Computed values

Task: estimate the GGA-PBEsol result for Cs4SnPbSb4 (I222) (remark: doubtful: the gap is so narrow that the bands may be inverted).
Answer: electron effective mass 2.00 m_0